DFT results

CF2 adsorbed on bare Rh(111) (coverage 1.01 per nm², intact) was studied in vdW-DF2 (remark: the same calculation in r2SCAN+rVV10 missed its lab check), where its ΔE_ads (negative means binding) equals -2.16 eV.
Within r²SCAN+rVV10, polar orthorhombic (Pca21) Hf0.5Zr0.5O2 with Lu on 12.5% of the cation sites and Nb on 12.5% of the cation sites (stress-free, one quasi-random Hf12Zr12Lu4Nb4O64 cell, uniform polarization reversal with oxygen crossing the cation planes, through Pbcm) is found to have a transition-state cell volume normalized per cation site of 32.85 Å3 and a calculated electronic band gap (at the transition state) of 3.43 eV.
the reaction InH3(PH3)(g) + e⁻ → InH2(PH3)⁺(g) + H⁻(g) + e⁻ was studied in B2GP-PLYP-D3(BJ)//ωB97X-D3(BJ) (remark: not checked against measurements), where its thermochemical threshold at 0 K equals 8.28 eV.
Within r²SCAN+rVV10, a free-standing (011) film of 8 cation layers cut from polar orthorhombic (Pca21) HfO2 (polar axis c, with 1 HCl taken up on each face per 37 Å² cell) (remark: not checked against measurements; it may have no barrier to the lower form; only metastable) is found to have an effective coordination number in cation layer 7, counted from the positively polarized surface of 6.4 and an effective coordination number in cation layer 8, counted from the positively polarized surface of 5.8.
The reaction Ta(NMe2)5 → Ta(NMe2)4* + NMe2* (Ta(NMe2)5 = pentakis(dimethylamido)tantalum) at a full inhibitor layer of acetic acid (bound by AcOH → C2H3O2* + ½ H2; 6.7 per nm²), less one molecule per cell, on bare Cu(111) (1.48 nm² cell) was studied in rev-vdW-DF2//r²SCAN+rVV10 (remark: not checked against measurements; a surface atom is drawn up, over an unknown barrier; the inhibitors move aside, over an unknown barrier), where its reaction energy to the adsorbed products, relative to the separated reactants equals 2.18 eV.
neutral aqueous hydrolysis of GeCl2(OH)–OGeH3 (a cluster mimicking GeO2) at the Ge–O bond (associative pathway in pure water, 3 extra explicit H2O) was studied in r²SCAN-D4/SMD//B3LYP-D4 (remark: this method missed its lab check; in ωB97M-V/SMD it lies below a neighboring minimum, so is no barrier from that side), where its Gibbs energy ΔG of transition state 3 (hydrogen transfer step) with respect to infinitely separated reactants at 25 °C equals 9.9 kJ mol⁻¹.
Within PBE0-D3(BJ)//ωB97X-D3(BJ), the reaction ZrCl2(NH2)2(g) + e⁻ → ZrCl(NH2)2⁺(g) + Cl⁻(g) + e⁻ (remark: not checked against measurements) is found to have a thermochemical threshold at 0 K of 7.93 eV.
Within r²SCAN + Boltzmann transport with electron-phonon scattering, ε-titanium dihydride (space group I4/mmm) (remark: this method missed its lab check) is found to have a ρ_a(295 K), phonon-limited of 24.2 μΩ·cm, a phonon-limited electrical resistivity along c at 295 K of 22.9 μΩ·cm, an electron-phonon resistivity ρ_e-ph at 295 K (inverse of the orientationally averaged conductivity) of 23.7 μΩ·cm and a carrier mean free path of the electrons at 295 K, as the ρλ product over the electron-phonon resistivity of 6.50 nm.